First-principles data

We ran optB88-vdW on Nb1 Sn1 (Cmcm, No. 63) and found that its calculated Eg is 0.0 eV.
When Mg2 O3 Zn1 (Cmc2_1, No. 36) is calculated with DFT-HSE06, the calculated Eg is 4.3 eV.
When the (111) surface of YbPb3 (Pm-3m) (5.6 Å film) is calculated with DFT-HSE06, the calculated Eg is 0.0 eV. As measured, bulk YbPb3 (L1_2, Pm-3m) has a band gap of 0 eV (a metal, no gap).
We ran PBEsol+DMFT on Co1 Ni2 (Immm, No. 71) and found that its calculated Eg is 0.0 eV.
When Hf7 Zr3(100) surface (Immm, No. 71) (9.6 Å thick) is calculated with HSEsol, the calculated Eg is 0.0 eV.
We ran DFT-HSE06 on Li2 Ra1 S4 Si1(100) surface (I-42m, No. 121) (6.6 Å thick) and found that its calculated Eg is 3.7 eV.
We ran DFT-HSE06 on Cd1 Hg3 Te4 (R3m, No. 160) and found that its calculated Eg is 0.2 eV.
We ran BEEF-vdW on Ge1 Si1(100) surface (Fmmm, No. 69) (H-terminated 13.7 Å slab) and found that its calculated Eg is 0.7 eV. Experimentally, Si0.5Ge0.5 (alloy, amorphous) has an optical gap of 1.45 eV (film, hydrogenated a-Si,Ge:H, about 50 at.% Ge, glow discharge, Tauc plot).